First-principles data

TiPt3 deposited on 3C-SiC(100) was studied in DFT (r2SCAN), where its interface energy equals 1.12 J/m².

Within DFT (r2SCAN), ZrGa2 deposited on β-Ga2O3(001) is found to have an interface energy of -0.28 J/m².

TiNi2Ga on InGaAs2(001) was studied in DFT (r2SCAN), where its interface energy equals 0.83 J/m².

Within DFT (r2SCAN), Mo3Ga deposited on CdZnTe2(001) is found to have an interface energy of 1.72 J/m².

VSb2 deposited on GaSb(100) was studied in DFT (r2SCAN), where its interface energy equals 0.53 J/m².

Bi on AlP(110) was studied in DFT (r2SCAN), where its interface energy equals 0.93 J/m².

Within DFT (r2SCAN), Ag on InP(110) is found to have an interface energy of 0.81 J/m².

Within DFT (r2SCAN), V on AlP(110) is found to have an interface energy of 0.29 J/m².

ScAu deposited on GaN(000-1) was studied in DFT (r2SCAN), where its interface energy equals 0.91 J/m².

ZrGa deposited on ZnO(000-1) was studied in DFT (r2SCAN), where its interface energy equals -3.01 J/m².

RuO2 on GaN(0001) was studied in DFT (r2SCAN), where its interface energy equals -1.22 J/m².

Within DFT (r2SCAN), Ti5Sn3 deposited on 3C-SiC(110) is found to have an interface energy of 1.10 J/m².

Within DFT (r2SCAN), Ti3AlC2 on CdTe(001) is found to have an interface energy of -1.00 J/m².

Within DFT (r2SCAN), Ru2Si deposited on N-terminated diamond(110) is found to have an interface energy of 6.96 J/m².

PdH deposited on GaN(10-10) was studied in DFT (r2SCAN), where its interface energy equals 0.85 J/m².

Within DFT (r2SCAN), TiCu deposited on β-Ga2O3(010) is found to have an interface energy of -2.26 J/m².

Ti3SiC2 on ZnSe(001) was studied in DFT (r2SCAN), where its interface energy equals -1.18 J/m².

Within DFT (r2SCAN), TiAl3 deposited on β-Ga2O3(001) is found to have an interface energy of -2.01 J/m².

Within DFT (r2SCAN), HfRh on Ge(001) is found to have an interface energy of 0.49 J/m².

Within DFT (r2SCAN), Re on 6H-SiC(0001) is found to have an interface energy of 1.88 J/m².

Zr5Si3 on Si(111) was studied in DFT (r2SCAN), where its interface energy equals 0.99 J/m².

TiRe deposited on InAlAs2(001) was studied in DFT (r2SCAN), where its interface energy equals 0.30 J/m².

Within DFT (r2SCAN), V2C deposited on β-Ga2O3(001) is found to have an interface energy of -0.06 J/m².

Within DFT (r2SCAN), NiP on SiGe(110) is found to have an interface energy of 1.09 J/m².